compound	space group	method	volume per atom [Å³ per atom]
Cr2TaNbC4	Cmmm	PET-OMat-S (machine-learned potential)	10.3